DFT results

Within r²SCAN, Gd-155 Moessbauer spectrometry of cubic perovskite gadolinium aluminate is found to have a Gd Mössbauer isomer shift with respect to a source in SmPd$_{3}$ of 0.68 mm/s and a Gd quadrupole coupling constant of 0.00 mm/s.